{"compound": "Rh(001) on Sr-ended SrHfO3(101) (orthorhombic perovskite structure)", "method": "r2SCAN+rVV10", "remark": "this method failed a lab check: a work of adhesion's change between two substrates", "work of separation W_sep [J/m^2]": 1.43, "work of adhesion (lesser of the work of separation and twice the metal surface energy) [J/m^2]": 1.43, "contact angle θ [deg]": 122}
{"compound": "rhombohedral LaAlO3 (10-14)/cubic GaP (110)", "method": "r2SCAN+rVV10", "work of separation W_sep [J/m^2]": 1.62, "minimum distance across the interface d_min [Å]": 1.95, "interfacial dipole [eV]": -1.85}
{"compound": "cubic AgBr (100)/orthorhombic BaNb2O6 (001)", "method": "r2SCAN+rVV10", "work of separation W_sep [J/m^2]": 0.672, "minimum distance across the interface d_min [Å]": 2.23, "interfacial dipole [eV]": 1.06}
{"compound": "P-4m2 AlGaAs2(100) [zincblende (110)] on R-3m RbLaO2(10-14), fit 2", "method": "r2SCAN+rVV10", "work of separation W_sep [J/m^2]": 0.753, "minimum distance across the interface d_min [Å]": 1.74, "interfacial dipole [eV]": 2.12}
{"compound": "Fm-3m Ca(111) on Fm-3m Cu(111)", "method": "r2SCAN+rVV10", "work of separation W_sep [J/m^2]": 2.32, "minimum distance across the interface d_min [Å]": 2.71, "interfacial contact potential [eV]": -1.74}
{"compound": "I41/amd TbAsO4(110) on P21/c La2Si2O7(001)", "method": "r2SCAN+rVV10", "work of separation W_sep [J/m^2]": 0.993, "minimum distance across the interface d_min [Å]": 2.22, "interfacial dipole [eV]": 0.215}
{"compound": "cubic NaCl (100)/cubic perovskite KMgH3 (110), lattice match 2", "method": "r2SCAN+rVV10", "work of separation W_sep [J/m^2]": 0.348, "minimum distance across the interface d_min [Å]": 2.25, "interfacial dipole [eV]": -0.336}
{"compound": "face-centered cubic Au (100)/tetragonal MnO2 (100)", "method": "r2SCAN+rVV10", "remark": "this method failed a lab check: work of separation", "work of separation W_sep [J/m^2]": 1.24}